Within ωB97X-D3(BJ), gaseous SiF3(OH)⁺ (doublet, cation of: trifluoro(hydroxy)silane) is found to have a silicon–fluorine distance (centre to ligand) of 1.542 Å, a R_Si–O of 1.839 Å, a smallest F–Si–F bond angle of 116 deg, a largest ∠F–Si–F of 117 deg, a minimum F-Si-O angle of 97 deg and a largest F–Si–O bond angle of 103 deg.